{"compound": "Ba3SnN", "space_group": "P63/mmc", "system": "(11-20) surface, 11.3 Å film", "method": "r2SCAN+SOC", "remark": "doubtful: it includes the strain energy of another functional's geometry", "surface energy [J/m²]": 0.52}